Calculated properties

r2SCAN ΔSCF on r2SCAN+rVV10 geometries predicts that a surface Pd atom (bonded to 9 Pd, and to Cl of the adsorbate; level with the adsorbate-free surface's top heavy atom; one of 3 alike) beside the adsorbed product of the step MoO2Cl2 → MoO2Cl* + Cl* on bare Pd(111) surface (coverage 0.95 per nm²) (remark: its lab check passed, but had no case like this; the product may have lower forms) has a Pd 3d5/2 binding energy (referenced to the Fermi level, calibrated to one measured line) of 335.04 eV, a Pd 3d5/2 binding energy shift relative to the substrate peak of -0.04 eV, a Pd 3d5/2 CLS in the initial-state approximation, relative to the substrate peak of -0.13 eV and a Pd 3d5/2 final-state shift vs. the substrate line of 0.09 eV.